Simulation summary

Q: What does DD-PBE0 on HSE06 geometries give for a defect pair of Lu replacing Hf and W replacing Hf in m-HfO2 (charge 0, spin 1/2, about C1 symmetry, nucleus: Lu with 7 O at 2.14 to 2.33 Å, part of the defect, 3.3 Å from the atom with the most spin) (remark: the isotropic part lacks core polarization)?
A: The isotropic ¹⁷⁵Lu hyperfine coupling a is 31.0 MHz and the axial ¹⁷⁵Lu hyperfine coupling b (A∥ = a + 2b) is 1.57 MHz.

Task: estimate the PBE0-D3(BJ)/SMD//B3LYP-D4 result for H2PO4⁻ attack on a Si(OSiH3)(OH)F-OSiH3 cluster representing SiO2 with Si–O bond rupture in aqueous medium (microsolvated by 3 extra waters, 1 mol/L etchant, associative route) (remark: this method missed its lab check).
Answer: Gibbs energy of the reactant complex relative to the separated reactants (25 °C) -2.1 kJ/mol, Gibbs energy of the first transition state relative to the separated reactants (Si-O forms, 25 °C) 22.6 kJ/mol, Gibbs energy of the intermediate relative to the separated reactants (adduct, 25 °C) 15.2 kJ/mol, Gibbs energy of the second transition state relative to the separated reactants (Si-O breaks and H transfer, 25 °C) 35.1 kJ/mol and Gibbs energy of the product complex relative to the separated reactants (25 °C) 12.4 kJ/mol

Q: What does r2SCAN+rVV10 give for the band of the skeletal bend at N bonded to two C and Hf (mixed with the Hf-N stretch of N bonded to two C and Hf; one mode per cell) at the reacting site after the step Hf-O-H* + Hf(NMe2)4 → Hf-O-Hf(NMe2)3* + HNMe2 (earlier: HfCl4 binds at O-H and loses Cl as HCl, then H2O replaces the grafted group's Cl with OH, releasing HCl (three times)) on α-cristobalite SiO2(101) with 4.9 single silanols per nm² (1.6 nm² cell) (remark: such values missed their lab check in r2SCAN+rVV10; the product may have lower forms)?
A: The harmonic wavenumber is 490 cm-1 and the harmonic wavenumber with D in place of H is 428 cm-1.

Task: estimate the G0W0@ωB97X-D3(BJ)//ωB97X-D3(BJ) result for gaseous PdH(acac) (name: (acetylacetonato)hydridopalladium) (remark: not checked against measurements).
Answer: binding energy of occupied level 19 (counted from the highest, with levels of like energy grouped) 23.9 eV, binding energy of occupied level 20 (counted from the highest, with levels of like energy grouped) 24.6 eV and binding energy of occupied level 21 (counted from the highest, with levels of like energy grouped) 31.5 eV

Q: What does HSE06 at r2SCAN's lattice give for a defect pair of O replacing As and a H interstitial defect in AlAs (charge +2, Cs symmetry, local vibrational mode: the 3rd highest of 7, a bend or wag of H across its bond to O)?
A: The harmonic wavenumber (64-site cell, one k-point) is 579 cm-1.

Q: What does r2SCAN+rVV10//rev-vdW-DF2 give for SiH2Cl2 adsorbed on Si-terminated Mo3Si(110) precovered with 7.4 Br per nm² (periodic surface cell of 1.35 square nanometres) (remark: the same calculation in rev-vdW-DF2 missed its lab check on clean surfaces; an adsorbed state may be short-lived; it binds differently on the clean surface)?
A: The change in adsorption energy from the clean surface (positive if weaker) is 1.33 eV.

Q: What does r2SCAN+rVV10 give for Zn_2 cluster on clean NiSi(010), Miller index in the Pnma setting (b = shortest axis) (lowest-energy configuration found, surface reaction allowed) (remark: this method missed its lab check; it reacts with the surface, and a lower structure may well be missing; the thin slab distorts; the surface is metastable, as it has a lower form)?
A: The binding energy per atom against isolated adatoms (positive if bound) is -0.03 eV, the energy per atom relative to the bulk metal is -0.36 eV and the binding energy per atom against free atoms (positive if bound) is 2.04 eV.

Task: estimate the CCSD(T)//ωB97X-D3(BJ) result for the gas-phase dissociation PCl2(NHtBu) → PCl(NHtBu) + Cl (remark: not checked against measurements).
Answer: bond dissociation energy at 0 K 3.45 eV

Task: estimate the binary-encounter-Bethe (BEB) theory on G0W0 levels//ωB97X-D3(BJ) result for gaseous MoCl4(OH) (name: tetrachloro(hydroxo)molybdenum) (remark: not checked against measurements).
Answer: electron-impact ionization rate coefficient (Maxwellian electrons, kT = 2 eV) 4e-16 m³/s, electron-impact ionization rate coefficient (Maxwellian electrons, kT = 3 eV) 3.8e-15 m³/s, electron-impact ionization rate coefficient (Maxwellian electrons, kT = 5 eV) 2.7e-14 m³/s and electron-impact ionization rate coefficient (Maxwellian electrons, kT = 10 eV) 1.4e-13 m³/s

Task: estimate the HSE06 on r2SCAN geometries result for a Zn atom (bonded to 5 O at 2.03 to 2.08 Å) (the higher in coupling of 2 such) in amorphous 5:1:6 indium-gallium-zinc oxide (pristine, quenched model 5) (remark: such values missed their lab check; a learned potential made the glass).
Answer: quadrupole coupling C_Q of ⁶⁷Zn 23.9 MHz

Q: What does RPBE + harmonic transition-state theory on rescaled r2SCAN geometries and vibrations give for Ar migration by the interstitial mechanism in Ir (Fm-3m) (remark: not checked against measurements; the small cell strains the interstitial, raising its energy; the small cell strains the saddle, raising its energy; most of the impurity would be trapped at vacancies, so a measured diffusivity would be lower)?
A: The log10 of the diffusivity in m²/s (100 °C) is -17.3, the log10 of the diffusivity in m²/s (400 °C) is -12.3, the log10 of the diffusivity in m²/s (800 °C) is -9.9, the activation energy of diffusion (Arrhenius slope at 400 °C) is 0.84 eV and the log10 of the diffusion prefactor D0 in m²/s (400 °C) is -6.0.

Q: What does rev-vdW-DF2 give for the bond-breaking step HCHO* → CH2* + oxygen adatom on rhodium (111) with a preadsorbed CH2CHCH2 density of 3.0 nm⁻² (periodic surface cell of 1.01 square nanometres) (remark: not checked against measurements)?
A: The reaction energy (each species adsorbed separately) is -0.21 eV.

Task: estimate the harmonic transition-state theory on r2SCAN+rVV10//rev-vdW-DF2 result for bond scission in WCl6* giving WCl5* + Cl* on Si-terminated tetragonal WSi2(112) after adsorption of an additional 14.5 Si atoms nm⁻² (periodic surface cell of 1.24 square nanometres) (remark: the same calculation in rev-vdW-DF2 missed its lab check on clean surfaces' barriers; the layer rearranges into a lower form than its reference; an adsorbed state may be short-lived; the search may have missed a lower arrangement of the layer).
Answer: log10 of the forward rate constant in s⁻¹ (200 °C) 12.1, log10 of the forward rate constant in s⁻¹ (300 °C) 12.2 and log10 of the forward rate constant in s⁻¹ (400 °C) 12.2

Task: estimate the r2SCAN with half a core hole result for an O atom (neighbours In at 2.04 Å (which has 6 O), Zn at 2.09 Å (5 O), In at 2.23 Å (6 O), In at 2.26 Å (7 O)) in amorphous 2:1:1 indium-gallium-zinc oxide (undefected host, quenched structure no. 8, broadening width 1 eV, energies corrected to reproduce the experimental peak in ZnO) (remark: not checked against measurements; a learned potential made the glass).
Answer: peak cross-section of the O K-edge absorption (1st of 5 peaks) 1.01 Mb, peak cross-section of the O K-edge absorption (2nd of 5 peaks) 0.83 Mb, peak cross-section of the O K-edge absorption (3rd of 5 peaks) 0.78 Mb, peak cross-section of the O K-edge absorption (4th of 5 peaks) 0.90 Mb and peak cross-section of the O K-edge absorption (5th of 5 peaks) 0.43 Mb

Task: estimate the DFT-PBEsol result for Mg_2 on θ-TaN(0001) terminated by 1 ML NH at the next N sites (energetically preferred 3D or upright adsorption geometry) (remark: an idealized termination).
Answer: shortest Mg-Mg distance within the cluster 3.08 Å, shortest distance to a surface N atom 2.05 Å, net Bader charge on the cluster 1.21 e, net Hirshfeld spin moment on the cluster 0.4 μB and adhesion energy against the free cluster frozen in this shape (positive if bound) 2.14 eV

Task: estimate the DFT-r2SCAN result for SnO2 (#136) (rutile-type, [010] shear of (001) planes, otherwise stress-free) (remark: not checked against measurements).
Answer: engineering shear strain at the peak stress 35 %

Q: What does PBEsol on r2SCAN geometries give for Ir migration by the interstitial mechanism in V2N (P-31m) (remark: not checked against measurements)?
A: The migration barrier (within the (001) plane) is 2.60 eV, the upper bound on the migration barrier (in all three dimensions) is 3.51 eV and the solution energy at the highest saddle (against bulk Ir) is 7.37 eV.

Q: What does r2SCAN on HSE06 geometries give for a defect pair of Ga replacing Al and a missing Al atom in AlN (charge -2, spin 1/2, about Cs symmetry, nucleus: N with 3 Al at 1.79 to 1.80 Å, 3.49 Å from the atom with the most spin) (remark: rough, as it's sensitive to the k-mesh; in a test radical the isotropic part was over 25% off the all-electron value)?
A: The isotropic ¹⁴N hyperfine coupling a is 1.69 MHz and the axial ¹⁴N hyperfine coupling b (A∥ = a + 2b) is 1.60 MHz.

Task: estimate the DFT-HSE06 result for a defect pair of F replacing O and Ta replacing Hf in ZrHfO4 (#7) (polar orthorhombic phase, Hf and Zr in alternate (001) planes, charge -1, spin 1/2, on the O site with 2 Hf and 2 Zr at a mean 2.19 Å, about C1 symmetry, nucleus: Zr with 6 O at 1.99 to 2.29 Å and 1 F at 2.33 Å, 3.88 Å from the atom with the most spin) (remark: this charge is never the stable one).
Answer: net spin on the atom (in its Voronoi cell) 0.012 electrons, net s spin on the atom (in its PAW sphere) 0.002 electrons and net d spin on the atom (in its PAW sphere) 0.010 electrons

Q: What does PBEsol on r2SCAN geometries give for a recoiling Al atom in AlSb (#216) (144-atom simulation box at 0 K, one trajectory at recoil energy 11.9 eV, 4 bonded Sb neighbours, knock-on direction tilted approx. 3° from [110] and 38° from the direction towards one of them, Al atom 4.4 Å forward along the recoil axis and 0.2 Å off it) (remark: not checked against measurements)?
A: The potential energy over the perfect crystal's (at the trajectory's highest frame) is 8.37 eV.

Q: What does DFT-PBEsol give for a single rhenium atom on the (111) face of palladium (remark: functionals disagree on its spin)?
A: The distance to the nearest Pd atom (at its lowest site) is 2.30 Å, the height above the clean surface's outermost atom (at its lowest site) is 1.46 Å, the Bader charge (at its lowest site) is 0.54 e and the magnitude of its Hirshfeld spin moment (at its lowest site) is 1.18 μB.

Task: estimate the LAK with a full core hole on r2SCAN geometries result for an O atom (neighbours Ga at 1.82 Å (which has 4 O), Ga at 1.83 Å (4 O), Zn at 2.02 Å (5 O)) in amorphous Ga-Zn mixed oxide with a molar Ga-to-Zn ratio of 5:1 (undefected host, quenched structure no. 3, broadening width 1 eV, energies corrected to reproduce the experimental peak in ZnO) (remark: not checked against measurements; a learned potential made the glass).
Answer: peak cross-section of the O K-edge absorption (1st of 2 peaks) 1.35 Mb and peak cross-section of the O K-edge absorption (2nd of 2 peaks) 0.39 Mb

Q: What does transition-state theory on r2SCAN+rVV10 with PBEsol's prefactor give for a single Zr atom adsorbed at the B step edge (triangular microfacet) of Hf(0001) (remark: this method missed its lab check on barriers; the slab's magnetism may be an artefact)?
A: The rate per path of descending the step by a hop (25 °C) is 1.2e-12 s⁻¹, the rate per path of descending the step by a hop (100 °C) is 7.8e-08 s⁻¹, the rate per path of descending the step by a hop (250 °C) is 0.024 s⁻¹ and the rate per path of descending the step by a hop (400 °C) is 26 s⁻¹.

Q: What does rev-vdW-DF2 give for the reaction Mo(N(CH3)2)4(g) + 4 NH3(g) → Mo(s) + 8 HCN(g) + 14 H2(g) (remark: this method missed its lab check, putting depositions too far uphill)?
A: The electronic reaction energy is 16.48 eV, the reaction free energy with each gas at 1 bar (200 °C) is 2.25 eV, the reaction free energy with each gas at 1 bar (300 °C) is -0.02 eV and the reaction free energy with each gas at 1 bar (400 °C) is -2.33 eV.